Task: estimate the r2SCAN result for the Si_{P} defect in monoclinic FePS in P21/c (25% Si).
Answer: net spin magnetic moment per cell 1 Bohr magnetons and largest on-site spin moment 1.178 Bohr magnetons

Q: What does r2SCAN give for the Zn_{Pd} defect in hexagonal CoNi2Pd in P-6m2 (1 in 9) (remark: doubtful)?
A: The net spin magnetic moment per cell is 33.7 Bohr magnetons.

Task: estimate the LDA result for N substituting for O (4-fold site) in ScHf2NbO8 in C2 (1 in 16).
Answer: net spin magnetic moment per cell 1 Bohr magnetons and largest on-site spin moment 0.543 Bohr magnetons

Task: estimate the MVS result for the Sr_{Ta} defect in γ-Ba4O9Ta2 in P63/m (1 in 4).
Answer: net spin magnetic moment per cell 3.015 Bohr magnetons and largest on-site spin moment 0.829 Bohr magnetons

Task: estimate the HSE12 result for the V_{S}^{×} defect (site 1 of 3) in monoclinic EuKS4Si in P21/m (28-atom cell).
Answer: net spin magnetic moment per cell 26 Bohr magnetons and largest on-site spin moment 6.816 Bohr magnetons

Task: estimate the PBEsol result for the N_{O} defect (site 4 of 4) in orthorhombic BaHf2O6Pb in Pmm2 (4.17% N).
Answer: net spin magnetic moment per cell 1.001 Bohr magnetons and largest on-site spin moment 0.429 Bohr magnetons

Task: estimate the HISS result for the Vac_{O}^{×} defect (site 1 of 4) in monoclinic MnO8V3 in C2 (24-atom cell) (remark: not the ground state).
Answer: net spin magnetic moment per cell 12 Bohr magnetons and largest on-site spin moment 4.145 Bohr magnetons

Task: estimate the r2SCAN result for the V_{Ni}^{×} defect (site 2 of 3) in rhombohedral Ba6Ni5O15 in R32 (26-atom cell).
Answer: net spin magnetic moment per cell 1.999 Bohr magnetons and largest on-site spin moment 0.262 Bohr magnetons

Q: What does r²SCAN+D3(BJ) give for the Zn_{In} defect (site 1 of 4) in trigonal AlAsIn2P2 in P3m1 (1 in 16) (remark: doubtful)?
A: The net spin magnetic moment per cell is 0.488 Bohr magnetons and the largest on-site spin moment is 0.039 Bohr magnetons.

Task: estimate the rVV10 result for the Ti_{Bi} defect (7-fold site) in orthorhombic Bi2F2OS in Pmc21 (1 in 8).
Answer: net spin magnetic moment per cell 1 Bohr magnetons and largest on-site spin moment 0.200 Bohr magnetons

Q: What does PBEsol+U give for the Cu_{Ni} defect in orthorhombic F2Ni in Cmmm (1 in 8)?
A: The net spin magnetic moment per cell is 1 Bohr magnetons and the largest on-site spin moment is 1.760 Bohr magnetons.

Q: What does PBEsol give for the Zn_{In} defect in trigonal As3Ga5InP3 in P3m1 (1 in 4) (remark: doubtful)?
A: The net spin magnetic moment per cell is 0.556 Bohr magnetons and the largest on-site spin moment is 0.055 Bohr magnetons.

Q: What does r2SCAN give for the Si_{As} defect in trigonal As2Cd2Ra in P-3m1 (16.7% Si) (remark: doubtful)?
A: The net spin magnetic moment per cell is 0.152 Bohr magnetons and the largest on-site spin moment is 0.025 Bohr magnetons.

Q: What does HSE06 give for the Pb_{Se}^{×} defect in tetragonal ordered PbSe0.5Te0.5 in P4/nmm (32-atom cell) (remark: doubtful)?
A: The net spin magnetic moment per cell is 2 Bohr magnetons and the largest on-site spin moment is 0.551 Bohr magnetons.

Task: estimate the r²SCAN+rVV10 result for the Cr_{Sb} defect (3-fold site) in stibnite (S3Sb2) (1 in 16).
Answer: net spin magnetic moment per cell 3 Bohr magnetons and largest on-site spin moment 2.859 Bohr magnetons

Q: What does PBEsol give for a neutral Cd vacancy in Cs2Cd2SPo2 in C2/m (28-atom cell) (remark: doubtful: the moment doesn't fit the electron count, so bands are partly filled on this k-mesh)?
A: The net spin magnetic moment per cell is 0.645 Bohr magnetons and the largest on-site spin moment is 0.124 Bohr magnetons.

Q: What does r²SCAN+rVV10 give for the F_{i}^{×} defect in monoclinic BNa3S3 in C2/c (28-atom cell) (remark: doubtful)?
A: The net spin magnetic moment per cell is 0.458 Bohr magnetons and the largest on-site spin moment is 0.164 Bohr magnetons.

Q: What does WC give for Se substituting for Cl (site 2 of 2) in Cs4Cl3Br in Cmmm (1 in 12)?
A: The net spin magnetic moment per cell is 1 Bohr magnetons and the largest on-site spin moment is 0.923 Bohr magnetons.

Task: estimate the mTASK result for Mn substituting for Ta (3-fold site) in Ba5Ta4O15 in P-3m1 (1 in 4).
Answer: net spin magnetic moment per cell 2.015 Bohr magnetons and largest on-site spin moment 2.500 Bohr magnetons

Q: What does PBEsol give for the In_{i}^{×} defect in hexagonal AlInS3 in P63/mmc (30-atom cell) (remark: doubtful)?
A: The net spin magnetic moment per cell is 0.179 Bohr magnetons and the largest on-site spin moment is 0.006 Bohr magnetons.

Q: What does r²SCAN+D3(BJ)-ATM give for Au substituting for Si (site 2 of 2) in α-Si3N4 in P31c (1 in 12)?
A: The net spin magnetic moment per cell is 1 Bohr magnetons and the largest on-site spin moment is 0.441 Bohr magnetons.

Q: What does HSE06 give for a neutral Ni vacancy (site 5 of 5) in MnNi14Sn in P4/mmm (32-atom cell) (remark: doubtful: the cells may be in different spin or electronic states, so their differences needn't come from the stated change)?
A: The net spin magnetic moment per cell is 27.27 Bohr magnetons and the largest on-site spin moment is 3.984 Bohr magnetons.

Q: What does r²SCAN+rVV10 give for Ba substituting for Rb in Rb2LiInF6 in Fm-3m (1 in 8) (remark: doubtful)?
A: The net spin magnetic moment per cell is 0.000 Bohr magnetons and the largest on-site spin moment is 0.000 Bohr magnetons.

Q: What does PBEsol give for C substituting for N (next to 3 Zr) in Zr3Si3N8 in R3 (1 in 16)?
A: The net spin magnetic moment per cell is 1 Bohr magnetons and the largest on-site spin moment is 0.105 Bohr magnetons.

Task: estimate the PBEsol result for the Br_{S} defect in rhombohedral Cu3S3SeV in R3m (1 in 12).
Answer: net spin magnetic moment per cell 1 Bohr magnetons and largest on-site spin moment 0.776 Bohr magnetons

Q: What does PBEsol+D3 give for the P_{Te} defect in orthorhombic Rb2Te2Zn in Ibam (1 in 12)?
A: The net spin magnetic moment per cell is 1 Bohr magnetons and the largest on-site spin moment is 0.694 Bohr magnetons.

Q: What does r²SCAN+rVV10 give for Mn substituting for Sb (6-fold site) in Sb4Te3 in R-3m (1 in 28) (remark: doubtful: the moment doesn't fit the electron count, so bands are partly filled on this k-mesh)?
A: The net spin magnetic moment per cell is 4.612 Bohr magnetons and the largest on-site spin moment is 4.488 Bohr magnetons.

Q: What does optB88-vdW give for the Ge_{N} defect in monoclinic BeLiN in P21/c (1 in 16)?
A: The net spin magnetic moment per cell is 1 Bohr magnetons and the largest on-site spin moment is 0.282 Bohr magnetons.

Q: What does r²SCAN+SOC give for Zr substituting for U in U3Sb4 in I-43d (1 in 12) (remark: doubtful: the moment doesn't fit the electron count, so bands are partly filled on this k-mesh)?
A: The net spin magnetic moment per cell is 22.98 Bohr magnetons, the largest on-site spin moment is 2.135 Bohr magnetons and the maximum absolute local orbital moment is 1.432 Bohr magnetons.

Task: estimate the PBEsol result for Cu substituting for Pd (site 3 of 3) in Fe3Co4Pd3 in P3m1 (11.1% Cu) (remark: doubtful: differences from other cells or methods may come from unequal k-meshes, smearings or other settings).
Answer: net spin magnetic moment per cell 46.84 Bohr magnetons

Q: What does MS-B86bl give for the Ru_{Lu} defect in fergusonite LuO4Ta in C2/c (1 in 4)?
A: The net spin magnetic moment per cell is 1 Bohr magnetons and the largest on-site spin moment is 0.868 Bohr magnetons.

Task: estimate the PBEsol+D3(BJ) result for the V_{Ga}^{×} defect (next to 3 N and 1 P) in trigonal AsGa6N2P3 in P3m1 (48-atom cell) (remark: doubtful: the moment doesn't fit the electron count, so bands are partly filled on this k-mesh).
Answer: net spin magnetic moment per cell 1.997 Bohr magnetons and largest on-site spin moment 0.222 Bohr magnetons